Calculated properties

Co4CaP2 in P4_2/mnm, No. 136, Zr-for-Ca substitution, 1 in 4 by r²SCAN => density of states within about 0.4 eV of the Fermi level 0.905 states/eV per atom
Ni5O8 in R-3m, No. 166, S-for-O substitution (3-fold site), 1 in 16 by GGA-PBEsol (remark: doubtful) => density of states within about 0.4 eV of the Fermi level 0.359 states/eV per atom, net spin moment of the cell 0.000 μB, largest spin moment on one atom 1.314 μB
Ti5TaO12 in C2/m, No. 12, N-for-O substitution (site 2 of 5), 1 in 24 by GFN1-xTB (tight binding) => density of states within about 0.4 eV of the Fermi level 0.565 states/eV per atom
Ta4ZrHf in F-43m, No. 216 by BEEF-vdW => density of states within about 0.4 eV of the Fermi level 1.883 states/eV per atom
Ag in Fm-3m, Lu substituting for Ag, 1 in 27 by r2SCAN+SOC => density of states within about 0.4 eV of the Fermi level 0.304 states/eV per atom
Mn4NbZr in F-43m, No. 216, neutral Mn-on-Zr antisite defect, 24-atom cell by HSE => density of states within about 0.4 eV of the Fermi level 0.369 states/eV per atom, spin polarisation near the Fermi level 12.77 %, net spin moment of the cell 46.03 μB, largest spin moment on one atom 3.797 μB
BaZn2Al4Ga in Immm by HSE => density of states within about 0.4 eV of the Fermi level 0.230 states/eV per atom
Mo4P3As5 in Cm, No. 8, neutral P-on-Mo antisite defect (next to 5 As and 3 P), 36-atom cell by HSE => density of states within about 0.4 eV of the Fermi level 0.203 states/eV per atom
ScYSe2 in P4/mmm, No. 123, Cl-for-Se substitution (next to 2 Sc and 4 Y), 1 in 16 by r2SCAN+SOC => density of states within about 0.4 eV of the Fermi level 0.610 states/eV per atom
Al3Fe2Ru in P4/mmm, No. 123, neutral Fe-on-Ru antisite defect, 24-atom cell by r²SCAN => density of states within about 0.4 eV of the Fermi level 0.583 states/eV per atom, spin polarisation near the Fermi level -48.68 %, net spin moment of the cell 17.33 μB, largest spin moment on one atom 2.439 μB
Nb22TiTa in C2/m, No. 12 by SOGGA11 => density of states within about 0.4 eV of the Fermi level 1.450 states/eV per atom
Ga3Ir2Sc3 in P31m, No. 157 by HSE12s => density of states within about 0.4 eV of the Fermi level 0.485 states/eV per atom
AlGaIn4Sb6 in C2, No. 5, Cd-for-In substitution (site 2 of 4), 1 in 12 by GGA-PBEsol => density of states within about 0.4 eV of the Fermi level 0.390 states/eV per atom
rhombohedral cuprous ferrite, Zn-for-Cu substitution, 25% Zn by AM05 => density of states within about 0.4 eV of the Fermi level 0.688 states/eV per atom, spin polarisation near the Fermi level -39.73 %, net spin moment of the cell 17.95 μB, largest spin moment on one atom 3.789 μB
Ga6PtCa in P4/mmm, No. 123 by GGA-PBEsol => density of states within about 0.4 eV of the Fermi level 0.287 states/eV per atom
NbTi5C2N4 in P3m1, No. 156 by GGA-PBEsol => density of states within about 0.4 eV of the Fermi level 0.336 states/eV per atom